Simulation summary

Compound & Symmetry & System & Method & Reaction energy for hydrolysis to NH₃ [eV per H₂O] \\
\hline
Hf₅N₄ & R3̄m & anion: N & DFT (r2SCAN) & -2.62 \\
Ti₄GaN₃ & P6₃/mmc & anion: N & DFT (r2SCAN) & -1.12 \\